(11-20)-oriented KAsSeO6 surface (space group P312), 9.7 Å thick layer; DFT (PBEsol); ionization energy: 7.28 eV
plumboselite (Pb3SeO5), sheet, 2-layer-thick film; r2SCAN+rVV10; ionization energy: 5.58 eV